Calculated properties

| Compound | Space group | System | Theory | Result |
|---|---|---|---|---|
| lacunar spinel AlMo4S8 | #216 | +1.5% biaxial strain in the (001) plane | MACE-MPA-0 (machine-learned potential) | total energy per atom referenced to zero strain 3.595 meV atom⁻¹; average in-plane stress (tensile positive) 2.060 GPa |
| Hg3AsSe4I | #186 | +2.25% shear strain between [1-100] and [11-20] | MACE-MPA-0+D3(BJ) (machine-learned potential) | total energy per atom referenced to zero strain 0.719 meV atom⁻¹; shear stress τ 0.349 GPa |
| InGa2Sb3 | I-4m2 | +2.4% biaxial strain in the (100) plane | PET-OMAD-S+D3(BJ) (machine-learned potential) | total energy per atom referenced to zero strain 9.867 meV atom⁻¹; average in-plane stress (tensile positive) 2.185 GPa |
| W3Mo2Si10 | C2/m | +2% uniaxial strain along [010] | SevenNet-0 (machine-learned potential) | total energy per atom referenced to zero strain 2.633 meV atom⁻¹; stress along the uniaxial loading direction (positive for tension) 3.036 GPa |
| CuZr | Pm-3m | +0.5% uniaxial strain along [110] | PET-OMat-S (machine-learned potential) | total energy per atom referenced to zero strain 0.093 meV atom⁻¹; stress along the uniaxial loading direction (positive for tension) 0.331 GPa |
| baddeleyite-type TiO2 | P21/c | +1.5% shear strain between [001] and [010] | r²SCAN | total energy per atom referenced to zero strain 0.498 meV atom⁻¹; shear stress τ 1.087 GPa |
| hafnium tantalum carbide (Hf2Ta3C5) | #12 | -3% uniaxial strain along [010] | PET-MAD-S 1.6 (machine-learned potential) | total energy per atom referenced to zero strain 20.69 meV atom⁻¹; stress along the uniaxial loading direction (positive for tension) -19.85 GPa |
| AuTe2I | Pmma | -1.6% uniaxial strain along [010] | PET-OMat-S (machine-learned potential) | total energy per atom referenced to zero strain 1.919 meV atom⁻¹; stress along the uniaxial loading direction (positive for tension) -1.176 GPa |
| ordered Al2S1.5Se1.5 | #10 | -0.75% uniaxial strain along [100] | PBE+D3(BJ) | total energy per atom referenced to zero strain 0.484 meV atom⁻¹; stress along the uniaxial loading direction (positive for tension) -1.007 GPa |
| ordered Ge0.125Si0.875 | #121 | -1.5% biaxial strain in the (001) plane, other dimensions held | Tersoff (force field) | total energy per atom referenced to zero strain 6.271 meV atom⁻¹; average in-plane stress (tensile positive) -3.403 GPa |
| GeS2 | - | freestanding sheet, +1.5% uniaxial strain in its plane, at right angles to a shortest lattice vector | vdW-DF-cx | total energy per atom referenced to zero strain 2.085 meV atom⁻¹; uniaxial stress (tension positive) 1.093 N/m |
| In5GaAs6 | Cm | +1.5% shear strain between [001] and [010] | PET-MAD-S 1.6 (machine-learned potential) | total energy per atom referenced to zero strain 0.478 meV atom⁻¹; shear stress τ 0.409 GPa |